First-principles data

## V_O near the a-ZrO₂/a-Al₂O₃ interface, site in the amorphous ZrO₂ film, 3.2 Å off interface 1, CN = 3 (Zr)
HISS results
remark: one site in one model; shallow levels aren't counted; a lower structure may be missing
stable charge state q at EF = EV (amorphous ZrO₂): 2 e
equilibrium defect charge in the n-type limit, EF = EC of amorphous ZrO₂: 0.00 e

## V_O near the a-ZrO₂/a-SiO₂ interface, site in the amorphous ZrO₂ film, 2.0 Å off interface 2, CN = 3 (Zr)
DFT-HSE06 results
remark: one site in one model; shallow levels aren't counted; a lower structure may be missing
stable charge state q at EF = EV (amorphous ZrO₂): 2 e
equilibrium defect charge in the n-type limit, EF = EC of amorphous ZrO₂: 0.00 e